gaseous BH2Br⁺, doublet, cation of: bromoborane by ωB97X-D3(BJ) → Hirshfeld charge on the B atom 0.30 e, Hirshfeld charge on each H atom 0.05 e, Hirshfeld charge on the Br atom 0.60 e, Hirshfeld spin population on the B atom 0.06, Hirshfeld spin population on each H atom 0.07, Hirshfeld spin population on the Br atom 0.80
otherwise clean Si(001)-(2×1) with rebonded SB step edges, reaction H* + H* → H2(g) (recombinative desorption) at the two atoms of the upper terrace's last dimer (Si-H and Ge-H), A = 4.73 nm² per surface cell by HSE06-D3(BJ)//r²SCAN+rVV10 (remark: not checked against measurements; a structure isn't fully relaxed; includes a rearrangement after desorption; its electronic state is in doubt; other bonds change too; the steps were kept buckled, though a level form with spins is lower in some methods) → desorption energy of the gaseous product -0.14 eV
β-Si3N4 (P63/m, no. 176), titanium at an interstitial site (Ti_i), charge +1, spin 3/2, about S6 symmetry, nucleus: Si with 4 N at 1.72 to 1.76 Å, 3.47 Å from the atom with the most spin, mean of 6 alike by hybrid DFT (HSE06) (remark: the isotropic part lacks core polarization) → isotropic ²⁹Si hyperfine coupling a -6.43 MHz, axial ²⁹Si hyperfine coupling b (A∥ = a + 2b) -0.35 MHz
Si–Si scission by aqueous N(CH3)4⁺/OH⁻ in Si(SiH3)F2-SiH3 (Si cluster model), 3 additional explicit water molecules, 1 M preassociated etchant, associative pathway by PBE0-D3(BJ)/SMD//B3LYP-D4 (remark: this method missed its lab check; the change with temperature is unreliable) → log10 of the Eyring rate per bond in s⁻¹ (80 °C, 1 mol/L of preassociated etchant) 6.8
amorphous Al2O3 film surface with an areal OH density of 7.2/nm², SiH3Cl adsorbed, A = 1.11 nm² per cell by r²SCAN+rVV10 (remark: includes a surface proton's move; one patch of a glass that a learned potential made; the slab has a lower form) → change in the cell's dipole moment on adsorption (positive if its positive end points outward) -0.16 e Å, zero-point correction to the adsorption energy 0.11 eV, harmonic entropy of adsorption (250 °C, 1 bar) -168 J/(mol K)
excess hydrogen atom in a-Ta4N5, in one cell, at the highest saddle of the easiest endless path, with nearby atoms N 1.25, N 1.36, Ta 2.06, Ta 2.40, Ta 2.59 Å away, without zero-point energy by DFT (r2SCAN) (remark: not checked against measurements; for H in metallic glasses such barriers are mostly above the measured ones; a learned potential made the glass) → activation energy of permeation (per atom, from H2 gas) 1.72 eV, activation energy of diffusion 1.97 eV
amorphous InGaZnO4, O atom (bonded to 1 In and 3 Zn; 3.98 Å from the defect) at an O vacancy (charge +2; the missing O was bonded to 2 In and 2 Zn; nearest metals Zn at 2.2 Å, In at 2.3 Å, In at 2.4 Å, Zn at 2.5 Å and Zn at 3.4 Å) by DFT (r2SCAN) (remark: not checked against measurements; a learned potential made the glass; without the cell's charged background, about 0.2 eV higher per unit of positive charge; with the core hole its sign may differ) → initial-state O 1s binding-energy shift (relative to its element's mean in the defect-free film) 0.16 eV, initial-state O 1s binding-energy shift (relative to the same atom without the defect) -0.05 eV
elementary step MoO2F2* + * → MoO2F* + F* on Mo(111) by rev-vdW-DF2 (remark: this method missed its lab check; no saddle, as the path falls straight to the products) → energy of the proposed path's top above the adsorbed reactant 0.26 eV, energy of the proposed path's top relative to the gas-phase reactant -5.24 eV
amorphous Ga-Zn oxide (Ga:Zn = 5:1), O atom (neighbours Ga at 1.86 Å (which has 5 O), Zn at 1.89 Å (3 O), Zn at 1.99 Å (4 O), Zn at 2.40 Å (4 O); 2.38 Å from the defect) at an O vacancy holding two H (charge +1; as two H on metals; the missing O was bonded to 2 Ga and 2 Zn; nearest metals Ga at 2.0 Å, Zn at 2.0 Å, Zn at 2.3 Å, Ga at 2.4 Å and Ga at 3.3 Å) by DFT (r2SCAN) (remark: a learned potential made the glass; this form is never the stable one in HSE06) → isotropic ¹⁷O hyperfine coupling -35.0 MHz, principal ¹⁷O hyperfine value (smallest in size) -2.0 MHz, principal ¹⁷O hyperfine value (middle in size) -3.0 MHz, principal ¹⁷O hyperfine value (largest in size) -100 MHz
CoSi (P213), free-standing 1.1 nm thick (100) film, 20 atomic layers, both faces Co/Si-terminated and cut 0.87 Å above the next Co/Si layer, with 5.2 F atoms/nm² adsorbed in an ordered layer on the top face, 300 K, current along the more conductive in-plane <100> axis, by projection on atomic spheres by DFT (r2SCAN) (remark: magnetic here, unlike the bulk, perhaps spuriously; functionals differ widely on its moments) → share of the ballistic conductance (on the adsorbed F) 0.2 %, share of the ballistic conductance (layer 1 from the top, Co) 11.4 %, share of the ballistic conductance (layer 2 from the top, Si) 0.4 %, share of the ballistic conductance (layer 3 from the top, Si) 1.8 %, share of the ballistic conductance (layer 4 from the top, Co) 9.5 %, share of the ballistic conductance (layer 5 from the top, Co) 7.2 %
gas-phase reaction SnCl2(CO) → SnCl2 + CO by PBE0-D3(BJ) (remark: not checked against measurements; a ligand is only loosely held) → bond dissociation enthalpy at 298 K 19.2 kJ/mol, reaction entropy at 298 K and 1 bar 118 J/(mol K)
one added water molecule (whole or as two hydroxyls) in amorphous In-Ga-Zn oxide (In:Ga:Zn = 1:3:6), mean over sites beside voids, Fermi level at the conduction band minimum, against water vapour by DD-PBE0 (remark: a learned potential made the glass; not checked against measurements, and a related check on crystals missed; without dispersion) → formation energy (charge 0, as two hydroxyls) -1.04 eV, formation energy (charge 0, as a whole molecule) -0.58 eV
product adduct in the gas-phase ligand-exchange reaction of SnCl2 with AlH3 to give SnHCl and AlH2Cl, singlet spin state by PBE0-D3(BJ)//ωB97X-D3(BJ) (remark: not checked against measurements) → enthalpy at 298 K relative to the separated reactants -165.7 kJ/mol
Si-I, substitutional titanium (TiSi), electrically neutral, 1x10^20 defects/cc by r²SCAN + T-matrix and Boltzmann transport (remark: this method missed its lab check) → mean phonon-defect scattering rate (1 THz) 0.34 ns⁻¹, mean phonon-defect scattering rate (1.5 THz) 2.0 ns⁻¹, mean phonon-defect scattering rate (2 THz) 9.1 ns⁻¹, mean phonon-defect scattering rate (3 THz) 310 ns⁻¹, mean phonon-defect scattering rate (4 THz) 210 ns⁻¹, mean phonon-defect scattering rate (6 THz) 120 ns⁻¹
an intermediate of the gas-phase ligand exchange Al(CH3)2Cl + AlH3 → AlH(CH3)Cl + AlH2(CH3), singlet, with both the old and the new bonds by r²SCAN-D4//ωB97X-D3(BJ) (remark: not checked against measurements) → enthalpy at 298 K relative to the separated reactants -119.0 kJ/mol
α-cristobalite SiO2(101) with 4.9 single silanols per nm², etch step (*O)3SiF + COF2(g) → (*O)2SiF2 + *OCOF (COF2 breaking the Si-O back bond), 1.63 nm² cell by transition-state theory on HSE06-D3(BJ)//r²SCAN+rVV10 with a CCSD(T) cluster correction (remark: r2SCAN+rVV10 missed its lab check on barriers) → log10 of the rate of crossing the barrier in s⁻¹ (from the gas at 1 Torr, per free site, 25 °C) -29.7, log10 of the rate of crossing the barrier in s⁻¹ (from the gas at 1 Torr, per free site, 250 °C) -16.6, log10 of the rate of crossing the barrier in s⁻¹ (from the gas at 1 Torr, per free site, 600 °C) -9.5, log10 of the rate constant of crossing the barrier in s⁻¹ (from the adsorbed state, 25 °C) -25.0, log10 of the rate constant of crossing the barrier in s⁻¹ (from the adsorbed state, 250 °C) -9.4, log10 of the rate constant of crossing the barrier in s⁻¹ (from the adsorbed state, 600 °C) -1.1
Ru (P63/mmc), cleavage through a sheet of interstitial C in the (0001) plane, 3.95 C per nm² or 1 per 4 primitive cells of the plane, neutral cell, cut between atomic planes 2.13 Å apart by r²SCAN+rVV10 on r²SCAN geometries (remark: not checked against measurements) → change in the relaxed work of separation per C atom (its segregation energy from the crystal to the new surface, negative if it embrittles) -1.68 eV, relative change in the relaxed work of separation (from the pure crystal's) -16.3 %, relaxed work of separation (both faces together) 5.46 J/m²
hcp Ru(10-11) with a thin melt-quenched SiO2 overlayer, overlayer of 40 atoms/nm², averaged over 2 samples, substrate cut with a first interlayer spacing of 0.34 Å, surface cell area 105 Å² by PBEsol + Boltzmann transport (remark: the same calculation in r2SCAN missed its lab check; a learned potential made the layer) → diffuseness 1 - p of electron scattering (share of drift momentum lost, 0 if specular) 0.851, added resistivity times thickness per surface of a thick film (averaged over current directions) 7.70 μΩ cm nm, added resistivity times thickness per surface of a thick film (current along [1-210]) 7.53 μΩ cm nm, added resistivity times thickness per surface of a thick film (current along [10-1-2]) 7.88 μΩ cm nm
extra H atom at an interstitial site near the amorphous Al2O3/amorphous In3GaZn2O8 interface, within amorphous In3GaZn2O8, 3.6 Å off interface 2, attached to 1 O in charge state q = +1, to 1 In and 1 Zn in charge state q = -1 by HISS (remark: one site in one model; one charge is only metastable; the glass itself may hold the carrier; the same calculation in HSE06 missed its lab check) → transition level above valence band of amorphous In3GaZn2O8 (+1/-1) 3.44 eV
substitutional tungsten (W_Ga) near the interface in an amorphous Al2O3-on-InGa3Zn2O8 stack, both layers amorphous, distance from interface 1 into the amorphous InGa3Zn2O8: 0.6 Å by DFT (r2SCAN) (remark: one site in one model; one charge is only metastable; the glass itself may hold the carrier; includes a wider rearrangement of the stack; the same calculation in HSE06 missed its lab check) → transition level above valence band of amorphous InGa3Zn2O8 (+3/+2) 2.66 eV, transition level above valence band of amorphous InGa3Zn2O8 (+3/+1) 2.42 eV, transition level above valence band of amorphous InGa3Zn2O8 (+2/+1) 2.17 eV
orthorhombic Si2N2O (Cmc21, no. 36), silicon vacancy neighboring hydrogen at an interstitial site (V_Si–H_i), charge -2, spin 1/2, about C1 symmetry, nucleus: Si with 3 N at 1.63 to 1.77 Å and 1 O at 1.67 Å, 4.58 Å from the atom with the most spin by DD-PBE0 on HSE06 geometries → net spin on the atom (in its Voronoi cell) 0.003 electrons
F⁻-mediated splitting of Sn(OH)3-OSn(OH)3 (SnO2 model cluster) at its Sn–O bond under aqueous conditions, 3 extra explicit H2O, [etchant] = 1 M, incoming ligand coordinates to the metal first by PBE0-D3(BJ)/SMD//B3LYP-D4 (remark: this method missed its lab check; another path, with a much lower barrier, may be taken instead; the metal has fewer neighbors than in many solids, so may react far more easily than its film; the metal may hold too few waters; ωB97M-V's barriers on metals are below measured ones; forms with a further bridge, which can be much lower, were left out) → Gibbs energy barrier at 25 °C (largest rise from the reactants or any minimum reached first) 35.7 kJ/mol, log10 of the Eyring rate per bond in s⁻¹ (25 °C, 1 mol/L of etchant) 6.5
aqueous conversion of [Zn(HO2)2(H2O)3] (trigonal bipyramidal, singlet, ligand bound by 2 O, protonated at O ×2) to [Zn(HO2)2(H2O)2] (tetrahedral, singlet, ligand bound by 2 O, protonated at O ×2), balanced by liquid water; ligand, in any protonation state: peroxide by r²SCAN-D4/SMD//B3LYP-D4 with no outer waters (remark: not checked against measurements) → standard Gibbs energy change at 25 °C 5.2 kJ/mol
C40 TaSi2 (P6222, no. 180), (10-11)-oriented single crystal, current direction [-12-10], completely diffuse boundary scattering at the surfaces by r²SCAN + a Boltzmann size-effect model (remark: not checked against measurements; its bulk resistivity comes from a calculation that missed its lab check) → square-wire resistivity at 295 K (5 nm wide) 65.4 μΩ cm, square-wire resistivity at 295 K (10 nm wide) 52.0 μΩ cm, square-wire resistivity at 295 K (20 nm wide) 44.7 μΩ cm